Calculated properties

Crystal & Space group & Case & Functional & Result \\
\hline
V$_{4}$CN & P$\bar{3}$m1 & at the lattice parameters of Ta$_{4}$CN & r2SCAN & D(E) averaged from about 0.2 eV below to about 0.2 eV above E$_{F}$ 0.799 states/eV per atom; intraband plasma frequency ω$_{p}$ (isotropic average) 2.866 eV; Drude ħω_p (ab-plane component) 2.826 eV; bare c-axis plasma frequency ω$_{p}$,c 2.943 eV; ρ$_{0λ}$ averaged over transport directions 16.43 10⁻¹⁶ Ω m²; ρλ perpendicular to the c-axis 15.70 10⁻¹⁶ Ω m² \\
Ni$_{2}$Ga$_{2}$Al & P$\bar{3}$m1 & - & GAM & D(E) averaged from about 0.2 eV below to about 0.2 eV above E$_{F}$ 0.284 states/eV per atom \\
Ga2SbSe4 & I4/m & - & SCAN & D(E) averaged from about 0.2 eV below to about 0.2 eV above E$_{F}$ 0.639 states/eV per atom \\
Co$_{2}$HfSi$_{2}$ & I4/mmm & at p = 4 GPa & LDA & D(E) averaged from about 0.2 eV below to about 0.2 eV above E$_{F}$ 0.463 states/eV per atom \\
InBPAs & Pmm2 & - & rev-vdW-DF2 & D(E) averaged from about 0.2 eV below to about 0.2 eV above E$_{F}$ 0.094 states/eV per atom \\
CrRu$_{2}$Zn & Fm$\bar{3}$m & at p = 10 GPa & HISS & D(E) averaged from about 0.2 eV below to about 0.2 eV above E$_{F}$ 0.229 states/eV per atom; Fermi velocity averaged over the Fermi surface 3.209 10⁵ m/s \\
ordered Hf$_{0.25}$Zr$_{0.75}$N & Pm$\bar{3}$m & - & r2SCAN+D3(BJ) & D(E) averaged from about 0.2 eV below to about 0.2 eV above E$_{F}$ 0.316 states/eV per atom \\
HfAuCuZn & F$\bar{4}$3m & - & WC & D(E) averaged from about 0.2 eV below to about 0.2 eV above E$_{F}$ 0.358 states/eV per atom; Fermi velocity averaged over the Fermi surface 5.959 10⁵ m/s \\
Hf$_{4}$CoSi & I422 & - & PBEsol & D(E) averaged from about 0.2 eV below to about 0.2 eV above E$_{F}$ 1.053 states/eV per atom; G$_{Hill}$ 40.75 GPa; Young's modulus (Voigt–Reuss–Hill average) 111.6 GPa; C$_{11}$ 207.9 GPa; C$_{12}$ 120.7 GPa; C$_{13}$ 120.0 GPa \\
MgLaNi$_{2}$P$_{2}$ & P$\bar{3}$m1 & -1.5% biaxial strain in (11$\bar{2}$0), no Poisson relaxation & LDA & D(E) averaged from about 0.2 eV below to about 0.2 eV above E$_{F}$ 0.442 states/eV per atom; E$_{strained}$ − E$_{unstrained}$ 6.848 meV per atom; mean biaxial stress (tension positive) -4.966 GPa \\
TiNi$_{4}$Al$_{5}$ & P4/mmm & - & LDA & D(E) averaged from about 0.2 eV below to about 0.2 eV above E$_{F}$ 0.487 states/eV per atom \\
MgPtSi & F$\bar{4}$3m & - & r2SCAN+SOC & D(E) averaged from about 0.2 eV below to about 0.2 eV above E$_{F}$ 0.427 states/eV per atom; Fermi velocity averaged over the Fermi surface 8.800 10⁵ m/s \\